Simulation summary

[transition-state theory on rev-vdW-DF2//r2SCAN+rVV10] O-Ru(PhEt)(Et-chd·H)* on a-SiO₂ (4.1 OH per nm²), formed by reaction of Ru(PhEt)(Et-chd) with O-H*, reaction Ru(PhEt)(Et-chd·H)* + H2 → RuH(PhEt)* + Et-chd·H2, 10 Pa gas pressure, 1.45 nm² cell (remark: not checked against measurements; a higher saddle may lie on the way; a lower path may exist; one patch of a glass that a learned potential made; the precursor's own reaction is doubtful; the slab has a lower form): log10 of the site-normalized net reaction rate in s⁻¹ at 150 °C, with competing channels neglected = -6.4, log10 of the site-normalized net reaction rate in s⁻¹ at 250 °C, with competing channels neglected = -4.5, log10 of the site-normalized net reaction rate in s⁻¹ at 350 °C, with competing channels neglected = -3.2, log10 of the site-normalized net reaction rate in s⁻¹ at 450 °C, with competing channels neglected = -2.3
[transition-state theory on rev-vdW-DF2//r2SCAN+rVV10] clean (110) facet of W, reaction [O]* + Mo(CO)6 → [O]Mo(CO)5* + CO at a full inhibitor layer of CF3COOH (bound by CF3COOH → C2OF3* + O* + ½ H2; 3.4 per nm²), less one molecule per cell,, 10 Pa gas pressure, 1.48 nm² cell (remark: not checked against measurements; an upper limit; with estimated vibrations): log10 of the site-normalized net reaction rate in s⁻¹ at 150 °C, with competing channels neglected = 2.3, log10 of the site-normalized net reaction rate in s⁻¹ at 250 °C, with competing channels neglected = 2.3, log10 of the site-normalized net reaction rate in s⁻¹ at 350 °C, with competing channels neglected = 2.3
[transition-state theory on r2SCAN+rVV10] amorphous Si₃N₄ with 4.3 NH₂ and 4.3 NH per 100 Å² of surface, reaction [C6H5S]* + Ru(tmm)(CO)3 → [C6H5S]Ru(tmm)(CO)2* + CO (Ru(tmm)(CO)3 = tricarbonyl(trimethylenemethane)ruthenium) at a full inhibitor layer of benzenethiol (bound by PhSH + NH2* → C6H5S* + NH3; 3.4 per nm²), less one molecule per cell,, 10 Pa gas pressure, 1.16 nm² cell (remark: not checked against measurements; its edge-sharing tetrahedra may be unusually reactive; no saddle was found; one patch of a glass that a learned potential made; the products lie above the transition state; the slab has a lower form; with estimated vibrations): log10 of the site-normalized net reaction rate in s⁻¹ at 150 °C, with competing channels neglected = -19.2, log10 of the site-normalized net reaction rate in s⁻¹ at 250 °C, with competing channels neglected = -15.4, log10 of the site-normalized net reaction rate in s⁻¹ at 350 °C, with competing channels neglected = -12.7
[transition-state theory on rev-vdW-DF2//r2SCAN+rVV10] clean (0001) facet of Ru, reaction Hf(NMe2)4 → C8H23HfN4* + H* (by C-H scission; Hf(NMe2)4 = tetrakis(dimethylamido)hafnium) at a full inhibitor layer of 1,3-dimethylimidazol-2-ylidene (bound by IMe → C5H7N2* + ½ H2; 3.8 per nm²), less one molecule per cell,, 10 Pa gas pressure, 1.57 nm² cell (remark: not checked against measurements; assumes that the H is carried off; with estimated vibrations): log10 of the site-normalized net reaction rate in s⁻¹ at 150 °C, with competing channels neglected = -11.5, log10 of the site-normalized net reaction rate in s⁻¹ at 250 °C, with competing channels neglected = -10.6, log10 of the site-normalized net reaction rate in s⁻¹ at 350 °C, with competing channels neglected = -10.0